Compound	System	Method	Remark	Quadrupole coupling C_Q of ¹¹⁵In [MHz]	Field-gradient asymmetry η
amorphous InGaZnO4	In atom (with a share of the trapped electrons; neighbours O at 2.12, 2.18, 2.26 and 2.31 Å; nearest metal In at 2.84 Å; 2.08 Å from the defect) at an O vacancy (charge 0; the missing O was bonded to 2 In, 1 Ga and 1 Zn; nearest metals In at 2.0 Å, In at 2.1 Å, Ga at 2.4 Å, Zn at 2.4 Å and In at 3.2 Å)	LAK on r2SCAN geometries	such values missed their lab check, which had only other elements; a learned potential made the glass	-313	0.77